Computed values

| Crystal | Symmetry | Case | Method | Result |
|---|---|---|---|---|
| TiHf7O16 | P-1, no. 2 | substitutional yttrium impurity at the titanium site (YTi) | r2SCAN, against HSE06's band edges | defect's acceptor level, above the valence-band top 0.74 eV; defect's deepest level, from the nearer band edge 0.74 eV |
| NiNb4Se8 | P63/mmc | (0001) surface | r2SCAN+rVV10 | surface energy 0.57 J/m² |